DFT results

| Compound | Method | Ni-S distance (new bond in the first product) [Å] | Ni-S Mayer bond order (new bond in the first product) | Hirshfeld charge on the Ni in the first product [e] | H-C distance (new bond in the second product) [Å] | H-C Mayer bond order (new bond in the second product) |
|---|---|---|---|---|---|---|
| gas-phase protolysis NiCp2 + CH3SH → Ni(CH3S)Cp + CpH | ωB97X-D3(BJ) | 2.13 | 1.15 | 0.22 | 1.11 | 0.92 |